Simulation summary

When B-O bond cleavage in [BF(OH)$_2$-OH]⁻ by HF in aqueous solution (dissociative reaction path, 1 M etchant, 3 added explicit waters) is calculated with r2SCAN-D4/SMD//B3LYP-D4 (remark: this method missed its lab check), the G(reactant complex) − G(separated reactants) at 25 °C is -5.6 kJ/mol, the Gibbs energy of the first transition state relative to the separated reactants (B-O breaks, 25 °C) is 17.9 kJ/mol, the relative Gibbs free energy of the intermediate at 25 °C (bond broken and not replaced, separated reactants = 0) is -16.3 kJ/mol, the Gibbs energy at 25 °C of the second transition state, where the boron–fluorine bond forms, referenced to infinitely separated reactants is 16.1 kJ/mol and the product-complex free energy at 25 °C, referenced to the free reactants is -23.9 kJ/mol.
We ran transition-state theory on CCSD(T)//PBE0-D3(BJ) on the gas-phase reaction Bi(NMe2)3 + NH3 → Bi(NH2)(NMe2)2 + HNMe2 (remark: not checked against measurements; the barrier from the reactants' complex may be much higher) and found that its log10 of the effective first-order rate constant in s⁻¹ for 100 Pa of coreactant at 200 °C is -4.2, its log10 of the effective first-order rate constant in s⁻¹ for 100 Pa of coreactant at 300 °C is -3.0 and its log10 of the effective first-order rate constant in s⁻¹ for 100 Pa of coreactant at 400 °C is -2.1.